We ran HSE06 on Co2FeNi2Pt5(110) surface in #123 (film thickness 5.7 Å) (remark: doubtful: it includes the strain energy of another functional's geometry) and found that its E_surf is 1.9 J/m^2.
When CuNi3Sn3(010) surface in #8 (film thickness 8.1 Å) is calculated with r²SCAN+rVV10, the E_surf is 1.4 J/m^2.
We ran MS1 on IrTe5(010) surface in #12 (film thickness 6.1 Å) (remark: doubtful: it includes the strain energy of another functional's geometry) and found that its E_surf is 0.5 J/m^2.
We ran r2SCAN on the (100) surface of TaNbPd in P4/nmm (8.2 Å film) and found that its E_surf is 2.6 J/m^2.
We ran PBEsol on AuNbRu(100) surface in #63 (film thickness 4.6 Å) and found that its E_surf is 2.3 J/m^2.
When Co4RuZr5(101) surface in #123 (film thickness 9.3 Å) is calculated with HSE06 (remark: doubtful: it includes the strain energy of another functional's geometry), the E_surf is 2.4 J/m^2.
We ran HISS on stannite CuInS4Zn2(100) surface in #121 (film thickness 13.6 Å) (remark: doubtful: it includes the strain energy of another functional's geometry) and found that its E_surf is 1.1 J/m^2.
When the (110) surface of VRhNiZn in P4mm (5.7 Å film) is calculated with HSE06 (remark: doubtful: it includes the strain energy of another functional's geometry), the E_surf is 2.0 J/m^2.